DFT (PBEsol) predicts that CdHg2Te3 in #44 (+2.4% biaxial strain parallel to (001)) has a longest Cd bond length in the first coordination shell of 2.829 Å and an ε_⊥ (normal to the (001) plane) of -3.383 %.
DFT (PBE) gives Y2CdZrO6 in #14 ([100] axis strained uniaxially by +3%) a longest Cd bond length in the first coordination shell of 2.237 Å and an average Poisson strain of -0.715 %.
DFT (PBE) gives ordered Cd0.5Hg0.5S in #25 (-2% biaxial strain parallel to (100)) a longest Cd bond length in the first coordination shell of 2.562 Å and an ε_⊥ (normal to the (100) plane) of 1.976 %.
DFT (PBEsol) predicts that CdHgPBr in #25 has a longest Cd bond length in the first coordination shell of 2.784 Å.
DFT (PBEsol) predicts that Cd6ZnSTe6 in #8 (+0.5% biaxial strain parallel to (100)) has a longest Cd bond length in the first coordination shell of 2.825 Å and an ε_⊥ (normal to the (100) plane) of -0.427 %.
DFT (PBEsol) predicts that CdHg2Zn3O6 in #8 (-3% biaxial strain parallel to (100)) has a longest Cd bond length in the first coordination shell of 2.239 Å and an ε_⊥ (normal to the (100) plane) of 3.288 %.
DFT (PBE) predicts that Cd4SSeTe2 in Pm (at 2 GPa) has a longest Cd bond length in the first coordination shell of 2.825 Å and a (V − V_0)/V_0 of -4.364 %.
DFT (PBEsol) predicts that Cd2HgS3 in #44 (-0.75% biaxial strain parallel to (001)) has a longest Cd bond length in the first coordination shell of 2.520 Å and an ε_⊥ (normal to the (001) plane) of 1.115 %.
DFT (PBEsol) gives Cd3In2SnO8 in #8 (+0.8% biaxial strain parallel to (010)) a longest Cd bond length in the first coordination shell of 2.292 Å and an ε_⊥ (normal to the (010) plane) of -0.959 %.
DFT (r2SCAN) predicts that Hg3Cd3STe5 in #47 (external pressure of 3 GPa) has a longest Cd bond length in the first coordination shell of 3.077 Å and a (V − V_0)/V_0 of -4.646 %.
DFT (PBE) predicts that cadmium selenate in #63 has a longest Cd bond length in the first coordination shell of 2.377 Å.
DFT (PBEsol) gives CdMnSe2 in #8 ([001] axis strained uniaxially by +1.5%) a longest Cd bond length in the first coordination shell of 2.644 Å and an average Poisson strain of -0.553 %.
DFT (PBE) gives ordered Cd0.5Zn0.5S0.5Se0.5 in #8 (-1.5% biaxial strain parallel to (010)) a longest Cd bond length in the first coordination shell of 2.663 Å and an ε_⊥ (normal to the (010) plane) of 1.497 %.
DFT (PBE) gives ordered Cd0.25Zn0.75Se0.125S0.625Te0.25 in #35 (+2% biaxial strain parallel to (001)) a longest Cd bond length in the first coordination shell of 2.653 Å and an ε_⊥ (normal to the (001) plane) of -2.456 %.
DFT (r2SCAN) gives Cd3Mg4O7 in #44 ([010] axis strained uniaxially by -0.5%) a longest Cd bond length in the first coordination shell of 2.221 Å and an average Poisson strain of 0.177 %.
DFT (PBEsol) gives Ag5CdSn2 in Pmm2 (-1% uniaxial strain along [100]) a longest Cd bond length in the first coordination shell of 3.167 Å and an average Poisson strain of 0.430 %.
PBE+D3(BJ) gives CdPTe3 in #12 ([100] axis strained uniaxially by -2.25%) a longest Cd bond length in the first coordination shell of 3.004 Å.
DFT (PBE) gives ordered Cd0.375Zn0.625S0.625Se0.375 in #8 ([010] axis strained uniaxially by -0.8%) a longest Cd bond length in the first coordination shell of 2.641 Å and an average Poisson strain of 0.235 %.
DFT (PBE) gives ordered Cd0.4Zn0.6Se0.8Te0.2 in #44 (+1.5% biaxial strain parallel to (001)) a longest Cd bond length in the first coordination shell of 2.819 Å and an ε_⊥ (normal to the (001) plane) of -1.836 %.
DFT (r2SCAN) predicts that Pb3Cd2Se5 in #12 (-2% biaxial strain parallel to (001)) has a longest Cd bond length in the first coordination shell of 3.006 Å and an ε_⊥ (normal to the (001) plane) of 1.521 %.
r²SCAN+D3(BJ) gives CdSn3O4 in #25 (external pressure of 4.5 GPa) a longest Cd bond length in the first coordination shell of 2.322 Å and a (V − V_0)/V_0 of -7.953 %.
DFT (PBE) predicts that ordered Cd0.8Zn0.2Te in #44 (-3% biaxial strain parallel to (001)) has a longest Cd bond length in the first coordination shell of 2.855 Å and an ε_⊥ (normal to the (001) plane) of 3.655 %.